Calculations on Cu4Pd5(101) [I4/mmm] (10.1 Å thick layer) with DFT (r2SCAN) yield an avg. NN distance rNN of 2.563 Å, a separation of the film's two opposite outermost atomic planes of 8.826 Å and a minimum nearest-neighbour distance of 2.491 Å.

With DFT (r2SCAN), we obtain for the (100) surface of MoP2 [Cmc21] (6.2 Å film) an avg. NN distance rNN of 2.260 Å, a separation of the film's two opposite outermost atomic planes of 5.046 Å and a minimum nearest-neighbour distance of 2.176 Å.

Calculations on a (10-11) film of SnFe3Ge (~8 Å thick, indexed on the ordered crystal's axes, outermost Fe replaced by Ru) with DFT (PBEsol) yield an avg. NN distance rNN of 2.486 Å, a thickness excluding van der Waals radii of 7.570 Å and a minimum distance d_min from a substitution site to any atom in the rest of the slab of 2.465 Å.

Calculations on a (110) film of PtNb8 (approx. thickness 14 Å, Ti instead of the outermost Nb) with DFT (PBEsol) yield an avg. NN distance rNN of 2.700 Å, a thickness excluding van der Waals radii of 10.98 Å and a minimum distance d_min from a substitution site to any atom in the rest of the slab of 2.633 Å.